Simulation summary

We ran PBEsol on HSE06 geometries on a phosphorus substitutional on silicon in beta-Si3N4 (charge -2, spin 1/2, about C1 symmetry, nucleus: N with 3 Si at 1.72 to 1.75 Å, 3.04 Å from the atom with the most spin) (remark: this charge is never the stable one) and found that its a_iso(¹⁴N) is 3.54 MHz, its b(¹⁴N) in A∥ = a + 2b is 1.68 MHz, its e²Qq/h (¹⁴N) is -2.30 MHz and its N↑ − N↓ in the atom's Voronoi cell is 0.043 electrons.